DFT results

formula, space group, case, theory, remark, result
Zr2Sn, I4/mmm, "(101) surface, 13.8 Å film", r2SCAN, -, calculated bandgap energy 0.00 eV
Mo4AlTa3Nb8, No. 221, -, r2SCAN, -, ρ 10.22 g/cm³; average distance from each atom to its closest neighbor 2.814 Å; lattice parameter along the a axis 6.509 Å; mean Al–neighbor distance (8 nearest neighbors) 2.827 Å; mean Ta–neighbor distance (8 nearest neighbors) 2.816 Å
Au8Hf, No. 139, -, PBEsol, -, calculated bandgap energy 0.00 eV
PbCa2I6, No. 162, -, r²SCAN+D3(BJ), -, electron effective mass m* 0.91 m_0
InCuAgAu (11-20), No. 156, 8.9 Å thick film, SOGGA, doubtful, electronic density of states near the Fermi level (within about 0.2 eV) 0.376 states/eV per atom
cubic gallium nitride, -, "neutral vacant gallium site, Ga-rich limit, 32-atom supercell", LDA, doubtful: it includes the strain energy of another functional's geometry, E_f 8.23 eV
IrRu3 (100), No. 44, 8.1 Å thick film, r2SCAN, -, vacuum work function 4.55 eV
In6Rh4Sc5Hf, No. 38, -, OFR2, -, electronic density of states near the Fermi level (within about 0.4 eV) 0.590 states/eV per atom